Simulation summary

Compound & Symmetry & Case & Theory & Remark & Net moment [μB/atom] \\
\hline
Co$_2$Ni$_5$Ir & I4/mmm & - & r2SCAN & - & 1.06 \\
AuCoO$_2$(11-20) slab & R-3m & thickness t = 12.9 Å & HSE06 & - & 0.22 \\
Mn$_2$FeCo & I4/mmm & - & PBEsol & doubtful & 0.19 \\
hexagonal close-packed Ni(10-11) slab & - & thickness t = 7.5 Å & vdW-DF2 & - & 0.68 \\
Rb$_2$MoCl$_4$Br$_2$ & I4/mmm & - & optPBE-vdW & - & 0.22 \\
TiPdIn & P-62m & (10-10) surface, 4.4 Å film & PBEsol & - & 0.15 \\
Zr2VN2 & C2/m & (100) surface, 9.0 Å film & r2SCAN & - & 0.30 \\
Ti4CoIr3 & Cmmm & - & HSE06 & - & 0.27 \\
Ni$_5$Co$_3$Cu$_3$ & Cm & - & mBEEF & - & 0.79 \\
GdCd$_3$(0001) slab & P6$_3$/mmc & thickness t = 4.9 Å & PBEsol+SOC & - & 1.93 \\
MnCu$_2$Ga(110) slab & Fm-3m & thickness t = 8.3 Å & PBEsol & - & 0.96 \\
NbMnIrAl(110) slab & F-43m & thickness t = 4.3 Å & HISS & - & 0.60 \\
V$_5$MoFe$_4$ & P4/mmm & - & vdW-DF2 & - & 0.27 \\
Nd$_2$Cu$_2$Cd(110) slab & Cmmm & thickness t = 4.0 Å & PBEsol & - & 1.58 \\
MnFe3Co & Cm & (010) surface, 3.9 Å film & PBEsol & - & 2.43 \\
RhCoNiAl$_3$(11-20) slab & P3m1 & thickness t = 6.1 Å & optB88-vdW & - & 0.00 \\
CrRh2Te4 & C2/m & (001) surface, 17.8 Å film & r2SCAN & - & 0.51 \\
UO$_2$Br & Cmcm & ultrathin sheet, 1 ML & rev-vdW-DF2+U & - & 0.25 \\
CdNiF$_4$ & - & film with its surfaces parallel to the (010) planes, ~10 Å slab cut parallel to {110} of the tetragonal parent structure, with H occupying the outermost F sites & r2SCAN & - & 0.33 \\
ZrFeSb(10-10) slab & P6$_3$mc & thickness t = 11.2 Å & PBEsol & - & 0.42 \\
SrLaCoH$_6$(110) slab & F-43m & thickness t = 5.1 Å & r2SCAN & - & 0.22 \\
NiCu3Al & R3m & - & PBEsol & - & 0.02 \\
LaYPt$_4$Ni$_6$ & Immm & - & r2SCAN & - & 0.32 \\
Ir$_2$Ni$_5$Pt$_7$Ag$_2$ & I-42m & - & PBEsol & doubtful & 0.17 \\
MgFe$_3$C & Pm-3m & - & mBEEF & - & 1.35 \\
Ti$_6$Ga$_2$C(111) slab & Fm-3m & thickness t = 4.7 Å & PBEsol+SOC & - & 0.68 \\
PtCo5Al6 & Cmmm & - & HSE06 & - & 0.32 \\
Sc$_5$MnCu$_4$(110) slab & P4/mmm & thickness t = 6.7 Å & LDA & doubtful & 0.29 \\
FeRu$_2$Ir$_8$ & Cm & - & HSE06 & not the ground state & 0.31 \\
CoPt2 & P-62m & (10-10) surface, 18.9 Å film & PBEsol & - & 0.93 \\
infinite-layer PrNiO$_2$ & - & - & PBEsol & - & 0.47 \\
MnFe$_2$Co & - & film with its surfaces parallel to the (11-20) planes, around 7 Å in thickness & r2SCAN & - & 2.59 \\